{"formula": "(001)-oriented silicon surface with 1 Al and 3 H as extra atoms (structure no. 838195)", "xc": "DFT (r2SCAN)", "energy change from the start [eV]": -0.18}